Task: estimate the HSE06-D3(BJ)//r²SCAN+rVV10 result for the reaction H* + H* → H2(g) (recombinative desorption; both atoms leave one Si atom) with both atoms from the first of two neighbouring top atoms that aren't dimerised (SiH-H and SiH-H) on H-terminated Si(001)-(2×1) under −1.5% biaxial strain (2.29 nm² surface cell) (remark: r2SCAN+rVV10 missed its lab check on barriers; a higher saddle may lie on the way).
Answer: E_a 2.05 eV and reverse barrier height with respect to the products in their adsorbed state 0.42 eV

Task: estimate the r²SCAN+rVV10 with HSE06 band edges result for a tantalum interstitial in 2H-tungsten disulphide (P6_3/mmc) (at the chemical-potential limit giving the lowest formation energy, Δμ(Ta) = -1.08 eV (elemental reference)) (remark: a lower state may be missing; an unsure finite-size correction; not checked against measurements).
Answer: energy of formation for net charge +4 with the electron chemical potential at the VBM 4.55 eV

Task: estimate the B2GP-PLYP-D3(BJ)//ωB97X-D3(BJ) result for the gas-phase dissociative electron attachment e⁻ + NbF4(NHMe) → NbF3(NHMe) + F⁻ (remark: not checked against measurements).
Answer: thermodynamic threshold energy at 0 K 2.07 eV

Q: What does optB88-vdW//rev-vdW-DF2 give for an adlayer of CH3 on Ru(10-11) (0.93 nm² cell) (remark: at best metastable in rev-vdW-DF2; a forced packing, past saturation)?
A: The integral adsorption energy per adsorbate at 11.9 nm⁻² (negative if bound) is -1.56 eV and the integral adsorption energy per adsorbate at 13.0 nm⁻² (negative if bound) is -1.36 eV.

Q: What does rev-vdW-DF2//r²SCAN+rVV10 give for BCl3 on low-cristobalite SiO2(101) with OSiMe3 and OH densities of 2.4 and 2.4 per nm², respectively (coverage 0.61 per nm², reacted: split into BCH3Cl2 (with CH3 from the surface, unbound) and Cl (on Si), 1 B-Cl bond opened) (remark: not checked against measurements; one of several forms of this termination; other products may be lower)?
A: The reactive adsorption energy from the gas (negative if exothermic) is -0.90 eV.

Task: estimate the r²SCAN with semicore states result for an O atom (bonded to 2 Ga and 1 Zn at 1.87 to 1.99 Å) in amorphous InGaZnO4 of low density (5.24 g/cm³) (defect-free, quenched sample 2) (remark: such values missed their lab check; a learned potential made the glass; the sign means little, as η is near 1).
Answer: nuclear quadrupole coupling constant C_Q of ¹⁷O 4.03 MHz

Task: estimate the rev-vdW-DF2 result for the H-elimination step cyclo[CH2CH2CH2CH2CH]* → cyclo[CH2CH2CH2CHCH]* + H* on an Mo(321) slab.
Answer: d_TS(C-H), breaking bond 1.53 angstrom, imaginary frequency of the transition state (magnitude, rigid slab) 809 cm-1, net QTAIM charge on the adsorbate in the transition state -0.60 e and zero-point energy correction to the forward activation energy -0.12 eV

Q: What does HSE06 give for a substitutional nitrogen impurity at the oxygen site in rock-salt magnesia (charge +2, spin 1/2, about C2v symmetry, nucleus: O with 6 Mg at 2.10 to 2.16 Å, 2.72 Å from the atom with the most spin, mean of 4 alike) (remark: this charge is never the stable one)?
A: The ¹⁷O A-tensor eigenvalue of smallest magnitude is 1.25 MHz, the intermediate-magnitude principal value of the ¹⁷O hyperfine tensor is 1.36 MHz, the ¹⁷O HFC principal value A_ii (greatest in magnitude) is -11.5 MHz and the core-polarization contribution to the ¹⁷O isotropic hyperfine coupling constant is 3.30 MHz.

Task: estimate the PBE0-D3(BJ)//ωB97X-D3(BJ) result for the unimolecular gas-phase decomposition of GaBr3(C2H4) to GaBr3 + C2H4 (remark: not checked against measurements).
Answer: D_0 0.43 eV

Task: estimate the harmonic transition-state theory on optB88-vdW//rev-vdW-DF2 result for CHCHO(a) → HCO(a) + CH(a) on the rhodium (111) surface (remark: the same calculation in rev-vdW-DF2 missed its lab check on barriers).
Answer: log10(k_f/s⁻¹) at 200 °C 6.5, log10(k_f/s⁻¹) at 300 °C 7.6, log10(k_f/s⁻¹) at 400 °C 8.4 and log10 of the reverse rate coefficient in s⁻¹ per surface site at 300 °C, for unit coverages of the reacting species 4.7

Q: What does ωB97X-D3(BJ) give for gaseous GeH(CF3) (name: hydrido(trifluoromethyl)germanium)?
A: The germanium–hydrogen distance is 1.582 angstrom, the germanium–carbon distance is 2.056 angstrom and the angle C-Ge-H is 89 degrees.

Q: What does r²SCAN-D4//ωB97X-D3(BJ) give for dissociative electron attachment to gas-phase SeO2Br2 yielding SeOBr2⁻ + O (remark: not checked against measurements)?
A: The thermodynamic threshold energy at 0 K is -0.67 eV.

Task: estimate the PBEsol + Boltzmann transport with a constant mean free path result for orthorhombic AlLuPt (Pnma) (at the r2SCAN equilibrium geometry, lattice constants ordered b < a < c) (remark: not checked against measurements).
Answer: transverse orbital magnetoresistance ratio averaged over three axes for field times mean free path of 100 T nm 1.8 %, transverse orbital magnetoresistance ratio averaged over three axes for field times mean free path of 1000 T nm 42 %, orbital LMR at B × MFP = 100 T nm (mean of three axes) 0.65 % and orbital LMR at B × MFP = 1000 T nm (mean of three axes) 11 %

Task: estimate the HISS result for N on O's site in amorphous In-Ga oxide (In:Ga = 2:1) (at an O site originally bonded to In at 2.14 Å, In at 2.16 Å, In at 2.20 Å, In at 2.38 Å) (remark: a learned potential made the glass; not checked against measurements, and a related check on crystals missed; one site in one model).
Answer: V_O filling energy per ½N2 (charge 0 vacant, -1 occupied, ε_F at the CBM, negative if energy is released) -0.04 eV and V_O filling energy per ½N2 (charge +2 vacant, -1 occupied, ε_F at the CBM, negative if energy is released) -0.95 eV

Task: estimate the rev-vdW-DF2 result for AlH(CH3)Cl adsorbed on Al/Rh-terminated RhAl(110) (remark: this method missed its lab check).
Answer: adsorbate binding energy (negative = attractive) -2.65 eV and reaction energy to form it from solid aluminum and gaseous CH4, HCl and H2 -2.68 eV

Task: estimate the transition-state theory on rev-vdW-DF2//r²SCAN+rVV10 result for the reaction Ru(EtCp)2 → C14H17Ru* + H* (by C-H scission; Ru(EtCp)2 = bis(ethylcyclopentadienyl)ruthenium) at a full inhibitor layer of 1-octanethiol (bound by OctSH → C8H17S* + ½ H2; 6.1 per nm²), less one molecule per cell, on clean (111) surface of copper (1.48 nm² surface unit cell, gas-phase pressure of 10 Pa) (remark: not checked against measurements; a structure isn't fully relaxed; from a constrained structure, not a true saddle; the final products' energy is unknown; with estimated vibrations).
Answer: log10 of the net turnover frequency in s⁻¹ at 150 °C, neglecting competing reactions -42.5, log10 of the net turnover frequency in s⁻¹ at 250 °C, neglecting competing reactions -34.5 and log10 of the net turnover frequency in s⁻¹ at 350 °C, neglecting competing reactions -29.0

Task: estimate the B3LYP-D4/C-PCM result for the second transition state in the aqueous cleavage of the Si-N bond of Si(OSiH3)(NH2)2-NHSiH3 (a cluster model of silicon oxynitride) by HF with H3O⁺ (3 further explicit waters, etchant at 1 mol/L, its parts already together, associative path; at this point: 2 H transfers).
Answer: Si(central)–N(leaving) bond length 1.724 angstrom and absolute value of the imaginary frequency 586 cm-1

Q: What does HSE06 on r²SCAN+rVV10 geometries give for polar orthorhombic (Pca21) Hf0.5Zr0.5O2 with Al on 12.5% of the cation sites and F on 6.25% of the anion sites (0 GPa, one Hf14Zr14Al4O60F4 quasirandom supercell, lowest of the unconstrained ferroelectric switching paths found, 32 formula units) (remark: not checked against measurements; a more distorted form of the stress-free polar phase is lower)?
A: The ferroelectric switching barrier is 39.1 meV per formula unit.

Q: What does RPBE give for Cu2Cd Laves phase (P63/mmc) (remark: not checked against measurements)?
A: The a-axis ρ₀λ figure of merit in the constant-mean-free-path approximation is 9.29 ×10⁻¹⁶ Ω m², the ρλ along the c axis at constant λ is 10.7 ×10⁻¹⁶ Ω m² and the ρλ averaged over directions at constant λ is 9.72 ×10⁻¹⁶ Ω m².

Task: estimate the RPBE-D3//r²SCAN+rVV10 result for H2O on AlN(0001) with the top Al atoms 75% NH2- and 25% NH3-covered (associative (non-dissociative) adsorption at 1.00 nm⁻²) (remark: not checked against measurements; the slab has an unscreened polarization field).
Answer: electronic adsorption energy ΔE_ads, exothermic negative -0.32 eV

Q: What does r²SCAN with semicore states give for an In atom (bonded to 5 O at 2.07 to 2.31 Å) in amorphous 2:2:1 indium-gallium-zinc oxide (quenched, defect-free, sample ID 1) (remark: such values missed their lab check, which had only other elements; a learned potential made the glass)?
A: The ¹¹⁵In quadrupolar coupling constant C_Q is -237 MHz.

Q: What does B3LYP-D4/C-PCM with no outer waters give for aqueous [Cu(H2O)6]²⁺ (octahedral, doublet)?
A: The shortest Cu–O_w bond distance is 2.022 angstrom and the largest Cu–O_w bond distance is 2.309 angstrom.

Q: What does r²SCAN+rVV10 give for the reaction Si-H + HF → Si-F + H2 of one molecule with one Si-H bond in a-SiCN:H with 21 at.% H (modeled as Si46N32C26H28) (at one 1.49 Å bond picked as typical, with the attacked Si bonded to H at 1.49, N at 1.80, C at 1.88 and C at 1.96 Å, and the leaving H to 1 Si, in the product) (remark: the glass is a bond-switching model)?
A: The attacked-Si Bader charge is 2.94 e and the Bader charge on the F atom of the molecule is -0.88 e.

Q: What does rev-vdW-DF2 give for cyclo[C(CCH3)CHCHCHCH]* ⟶ cyclo[C(CCH3)CCHCHCH]* + H* on CoSi2(111) with Si termination (remark: this method missed its lab check)?
A: The activation energy from the adsorbed reactant is 0.50 eV.